Relaxed structures from a DFT study of the reaction SbH3(g) → SbH2* + H* (dissociative adsorption) at the two atoms of one dimer (bare As and bare As) on clean GaAs(001)-c(4×4)β

They can include metastable forms and reference structures, such as a clean host or a free molecule. Learned potentials proposed many of the starting structures, and made any amorphous part.

A slab (As38Ga24H15Sb), relaxed in r2SCAN+rVV10 with the first 28 atoms held:
78
Lattice="11.2954 0 0 0 11.2954 0 0 0 27.5" pbc="T T F"
H 0.589 0.589 6
H 6.237 0.589 6
H 2.235 2.235 6
H 7.882 2.235 6
H 5.058 5.058 6
H 10.706 5.058 6
H 0.589 6.237 6
H 6.237 6.237 6
H 2.235 7.882 6
H 7.882 7.882 6
H 5.058 10.706 6
H 10.706 10.706 6
As 1.412 1.412 6.994
As 7.06 1.412 6.994
As 4.236 4.236 6.994
As 9.883 4.236 6.994
As 1.412 7.06 6.994
As 7.06 7.06 6.994
As 4.236 9.883 6.994
As 9.883 9.883 6.994
Ga 2.824 0 8.406
Ga 8.472 0 8.406
Ga 0 2.824 8.406
Ga 5.648 2.824 8.406
Ga 2.824 5.648 8.406
Ga 8.472 5.648 8.406
Ga 0 8.472 8.406
Ga 5.648 8.472 8.406
As 9.88 1.427 9.82
As 4.219 1.473 9.819
As 1.474 4.219 9.819
As 7.09 4.202 9.815
As 4.202 7.09 9.815
As 9.892 7.11 9.815
As 1.428 9.879 9.82
As 7.109 9.893 9.816
Ga 5.683 0.059 11.18
Ga 5.61 5.61 11.179
Ga 0.06 5.687 11.178
Ga 8.622 8.622 11.248
Ga 0.044 0.044 11.251
Ga 2.894 2.893 11.311
Ga 8.546 2.873 11.252
Ga 2.873 8.547 11.253
As 7.104 7.105 12.395
As 10.016 4.241 12.592
As 4.236 10.017 12.597
As 1.46 1.457 12.662
As 7.102 1.453 12.652
As 1.454 7.103 12.653
As 4.269 4.267 12.803
As 9.983 9.982 12.804
Ga 8.514 5.71 13.745
Ga 5.709 8.516 13.745
Ga 2.863 0.07 14.134
Ga 0.079 2.874 14.119
Ga 8.613 0.254 14.171
Ga 5.601 2.663 14.172
Ga 2.668 5.603 14.171
Ga 0.26 8.618 14.174
As 7.175 4.402 15.278
As 9.807 7.055 15.285
As 4.403 7.173 15.275
As 7.055 9.807 15.286
As 4.198 1.383 15.726
As 10.022 1.566 15.691
As 1.386 4.198 15.721
As 1.554 10.02 15.715
As 6.191 6.19 16.721
As 8.005 8.006 16.733
As 8.911 3.484 16.795
As 10.741 5.315 16.792
As 3.485 8.908 16.796
As 5.317 10.739 16.798
H 10.532 10.054 18.079
Sb 9.217 10.954 18.702
H 10.263 0.839 19.367
H 9.216 10.041 20.156

A slab (As38Ga24H15Sb), relaxed in r2SCAN+rVV10 with the first 28 atoms held:
78
Lattice="11.2954 0 0 0 11.2954 0 0 0 27.5" pbc="T T F"
H 0.589 0.589 6
H 6.237 0.589 6
H 2.235 2.235 6
H 7.882 2.235 6
H 5.058 5.058 6
H 10.706 5.058 6
H 0.589 6.237 6
H 6.237 6.237 6
H 2.235 7.882 6
H 7.882 7.882 6
H 5.058 10.706 6
H 10.706 10.706 6
As 1.412 1.412 6.994
As 7.06 1.412 6.994
As 4.236 4.236 6.994
As 9.883 4.236 6.994
As 1.412 7.06 6.994
As 7.06 7.06 6.994
As 4.236 9.883 6.994
As 9.883 9.883 6.994
Ga 2.824 0 8.406
Ga 8.472 0 8.406
Ga 0 2.824 8.406
Ga 5.648 2.824 8.406
Ga 2.824 5.648 8.406
Ga 8.472 5.648 8.406
Ga 0 8.472 8.406
Ga 5.648 8.472 8.406
As 9.879 1.427 9.817
As 4.22 1.472 9.821
As 1.474 4.219 9.816
As 7.089 4.203 9.816
As 4.201 7.091 9.813
As 9.893 7.109 9.818
As 1.428 9.879 9.821
As 7.108 9.893 9.815
Ga 0.042 0.045 11.248
Ga 5.683 0.056 11.184
Ga 5.609 5.614 11.178
Ga 0.064 5.683 11.179
Ga 8.619 8.623 11.248
Ga 2.892 2.895 11.31
Ga 8.547 2.871 11.25
Ga 2.876 8.546 11.254
As 7.099 7.109 12.398
As 10.022 4.233 12.591
As 4.24 10.011 12.605
As 1.455 1.461 12.656
As 7.104 1.451 12.651
As 1.457 7.103 12.654
As 4.268 4.273 12.801
As 9.979 9.985 12.802
Ga 8.519 5.707 13.729
Ga 5.708 8.51 13.766
Ga 2.858 0.076 14.122
Ga 0.071 2.86 14.132
Ga 8.615 0.258 14.178
Ga 5.604 2.671 14.162
Ga 2.669 5.602 14.177
Ga 0.253 8.616 14.166
As 7.178 4.404 15.261
As 9.803 7.059 15.27
As 4.41 7.171 15.312
As 7.059 9.805 15.304
As 4.193 1.392 15.709
As 10.019 1.555 15.717
As 1.383 4.197 15.724
As 1.543 10.03 15.7
As 6.22 6.18 16.736
As 8.907 3.493 16.787
As 10.738 5.323 16.782
As 8.031 8.007 16.752
As 3.47 8.934 16.795
As 5.309 10.764 16.794
Sb 5.365 8.204 19.727
H 4.193 6.991 19.987
H 4.396 9.408 20.452
H 6.168 7.839 21.198

A slab (As38Ga24H15Sb), relaxed in r2SCAN+rVV10 with the first 28 atoms held:
78
Lattice="11.2954 0 0 0 11.2954 0 0 0 27.5" pbc="T T F"
H 0.589 0.589 6
H 6.237 0.589 6
H 2.235 2.235 6
H 7.882 2.235 6
H 5.058 5.058 6
H 10.706 5.058 6
H 0.589 6.237 6
H 6.237 6.237 6
H 2.235 7.882 6
H 7.882 7.882 6
H 5.058 10.706 6
H 10.706 10.706 6
As 1.412 1.412 6.994
As 7.06 1.412 6.994
As 4.236 4.236 6.994
As 9.883 4.236 6.994
As 1.412 7.06 6.994
As 7.06 7.06 6.994
As 4.236 9.883 6.994
As 9.883 9.883 6.994
Ga 2.824 0 8.406
Ga 8.472 0 8.406
Ga 0 2.824 8.406
Ga 5.648 2.824 8.406
Ga 2.824 5.648 8.406
Ga 8.472 5.648 8.406
Ga 0 8.472 8.406
Ga 5.648 8.472 8.406
As 9.879 1.428 9.821
As 4.218 1.474 9.818
As 1.473 4.219 9.821
As 7.09 4.202 9.813
As 4.203 7.089 9.815
As 9.894 7.108 9.816
As 1.428 9.878 9.818
As 7.109 9.894 9.818
Ga 0.045 0.043 11.248
Ga 5.682 0.062 11.181
Ga 5.612 5.609 11.177
Ga 0.059 5.683 11.184
Ga 2.872 8.546 11.25
Ga 8.623 8.621 11.247
Ga 2.893 2.892 11.313
Ga 8.547 2.876 11.253
As 7.107 7.102 12.395
As 10.015 4.238 12.602
As 4.232 10.019 12.594
As 1.459 1.455 12.66
As 7.101 1.46 12.652
As 1.456 7.102 12.653
As 4.272 4.269 12.802
As 9.986 9.981 12.802
Ga 5.706 8.514 13.733
Ga 8.515 5.711 13.755
Ga 2.86 0.07 14.133
Ga 0.07 2.855 14.128
Ga 8.619 0.262 14.163
Ga 5.604 2.673 14.177
Ga 2.675 5.603 14.17
Ga 0.265 8.619 14.173
As 7.175 4.413 15.296
As 9.811 7.062 15.29
As 4.413 7.176 15.278
As 7.055 9.813 15.262
As 4.197 1.383 15.721
As 10.019 1.548 15.71
As 1.39 4.19 15.712
As 1.555 10.018 15.72
As 6.205 6.219 16.736
As 8.018 8.045 16.731
As 8.917 3.478 16.801
As 10.755 5.307 16.781
As 3.494 8.911 16.795
As 5.324 10.742 16.783
H 8.235 5.734 18.969
Sb 9.369 6.244 20.151
H 9.885 4.63 20.378
H 8.185 6.082 21.383
